The reaction Hf(MeCp)2Me(OMe) → C14H19HfO* + H* (by C-H scission; Hf(MeCp)2Me(OMe) = methoxo(methyl)bis(methylcyclopentadienyl)hafnium) at a full inhibitor layer of acetylacetone (enol) (bound by Hacac → C5H7O2* + ½ H2; 2.5 per nm²) on clean Ru(0001) surface (A = 1.57 nm² per cell) was studied in r2SCAN+rVV10, where its Bader charge on the reacting Ru atom in the transition state equals 0.09 e, its Bader charge on the reacting C atom in the transition state equals 0.40 e and its Bader charge on the reacting H atom in the transition state equals -0.10 e.